Calculated properties

Compound & Space group & System & Functional & Result \\
\hline
Ag7Cu2 & C2/m & neutral Ag interstitial, 36-atom cell & PBEsol & mean density of states in a window of roughly ±0.4 eV centred on EF 0.261 states/eV per atom \\
rhombohedral Sc4Rh2CoZn & R-3m & point defect Ti_Sc (next to 1 Co, 4 Rh, 6 Sc and 3 Zn), sublattice concentration 1/16 & PBEsol & mean density of states in a window of roughly ±0.4 eV centred on EF 0.566 states/eV per atom \\
rhombohedral Sc8P3Te3S & R-3m & neutral point defect Te_Sc (5-fold site), 30-atom supercell & SCAN+rVV10 & mean density of states in a window of roughly ±0.4 eV centred on EF 0.418 states/eV per atom \\
orthorhombic HfTaNb6 & Amm2 & - & r2SCAN & mean density of states in a window of roughly ±0.4 eV centred on EF 1.311 states/eV per atom \\
rhombohedral Pt2PdNi4 & R3m & - & r2SCAN+rVV10 & mean density of states in a window of roughly ±0.4 eV centred on EF 0.838 states/eV per atom; spin polarisation of the electronic states near the Fermi level -58.46 %; max. atomic spin moment ms 1.085 μB \\
TiPtPd & Pnma & neutral Pt vacancy, 24-atom cell & HISS & mean density of states in a window of roughly ±0.4 eV centred on EF 0.463 states/eV per atom \\
trigonal RuRh2 & P-3m1 & - & r2SCAN & mean density of states in a window of roughly ±0.4 eV centred on EF 1.086 states/eV per atom \\
TaSn2S4Se2 & - & point defect Cl_S (next to 3 Sn) in a sheet, sublattice concentration 1/12 & WC & mean density of states in a window of roughly ±0.4 eV centred on EF 0.319 states/eV per atom \\
A15 V3Ir & Pm-3n & Sb substituting for Ir, 1 in 8 & HLE17 & mean density of states in a window of roughly ±0.4 eV centred on EF 1.050 states/eV per atom \\
hexagonal Sr5Ga2Al3Sn & P-6m2 & point defect Zn_Ga, sublattice concentration 1/6 & HSE06 & mean density of states in a window of roughly ±0.4 eV centred on EF 0.310 states/eV per atom \\
V2GaC MAX phase & - & point defect Al_Ga, sublattice concentration 1/8 & PBEsol & mean density of states in a window of roughly ±0.4 eV centred on EF 0.557 states/eV per atom \\
TaNbW2 & F-43m & - & BLYP & mean density of states in a window of roughly ±0.4 eV centred on EF 0.673 states/eV per atom \\